DFT-r2SCAN gives orthorhombic Lu₃Pt (space group Pnma, #62) a volume of 25 Å³/atom.
PBE0 gives RbMgInF6 (space group F-43m) a band gap by PBE0 of 8.40 eV.
DFT-r2SCAN predicts that tetragonal K₂MgAs₂O₇ (space group P4̄2₁m, #113) has a density of 3.10 g/cm³, an energy above competing phases of -3 meV/atom and a cohesive energy of 4.38 eV/atom.
DFT-r2SCAN predicts that WS2: monolayer WS2 with 3 W removed, structure 7bc212 has an energy from the start of -1.58 eV.
DFT-PBEsol predicts that a 20 µm, 4 × 10¹⁵ cm⁻³ doped 4H-BP epilayer has an energy above the binaries of 2.0 meV per atom.
r2SCAN+D4 gives AuOF (space group R-3) a magnetic moment of 0.0 μB/atom.
DFT-r2SCAN gives monoclinic SrS₂ (space group C2/c, #15) a formation energy of -1.6 eV/atom.
DFT-r2SCAN predicts that tetragonal MgMo₂B₂ (space group P4/mbm, #127) has a density of 6.97 g/cm³, a cohesive energy of 5.27 eV/atom and a states at Fermi level of 0.588 per eV per atom.
DFT-PBE predicts that tetragonal CsCu₂Se₂ (space group I4/mmm, #139) has a density of 5.61 g/cm³, an energy above competing phases of -22 meV/atom, a cohesive energy of 3.14 eV/atom and a states at Fermi level of 0.57 per eV per atom.
VASP (PBEsol) gives WSe2, doped with 10^17.6 cm⁻³ Nb, grown at 1100 °C with anion share 0.6 a log10 of the holes per cm³ of 17.45, an acceptor level of 0.0789 eV, a log10 of the solubility per cm³ of 21.23 and a supersaturation of -1.59 eV.
the learned potential PET-MAD (on structures that it relaxed and DFT didn't) predicts that double perovskite Sr₂AlNbO₆ (ion: H, by: interstitial) has a migration barrier for interstitial H, by a learned potential of 0.53 eV and a migration barrier for interstitial H in all three directions, by a learned potential of 0.53 eV.
r2SCAN+rVV10 predicts that 2H-SnS₂ has a density of 4.39 g/cm³ and a cohesive energy of 3.73 eV/atom. Measurements on it find a density of 4.5 g/cm³ (288 to 298 K) and a cohesive energy of 3.49 eV per atom (heats of formation).